Calculated properties

When Cu<sub>3</sub>Li<sub>5</sub> (space group P4/mmm) is calculated with DFT-r2SCAN, the resistivity at 300 K is 9.4 μΩ cm.
When Li<sub>2</sub>Ca<sub>3</sub>Sr (space group P4mm) (using the SrCa<sub>3</sub>Zn<sub>2</sub> cell parameters) is calculated with DFT-r2SCAN, the resistivity at 300 K is 15.3 μΩ cm.
When TaYC<sub>2</sub> (space group R-3m) is calculated with DFT-PBEsol, the resistivity at 300 K is 27.1 μΩ cm.
When CuAu<sub>3</sub> (space group P4/mmm) is calculated with DFT-PBEsol, the resistivity at 300 K is 2.9 μΩ cm. As measured, CuAu3 (disordered fcc (A1), Fm-3m) has a resistivity of 2.3 μΩ cm (298 K, phonon part only, residual resistivity subtracted).
We ran DFT-r2SCAN on Pd5InAs (space group P4/mmm) and found that its resistivity at 300 K is 13.0 μΩ cm.
When ZnCuBa<sub>4</sub> (space group P4/mmm) is calculated with DFT-PBEsol, the resistivity at 300 K is 63.6 μΩ cm.
We ran DFT-PBEsol on VTiGe<sub>2</sub>Si<sub>2</sub> (space group F222) (using the TiNbGe<sub>2</sub>Si<sub>2</sub> cell parameters) and found that its resistivity at 300 K is 21.4 μΩ cm.
When Ba2AuSi (space group R3m) is calculated with DFT-r2SCAN, the resistivity at 300 K is 52.8 μΩ cm.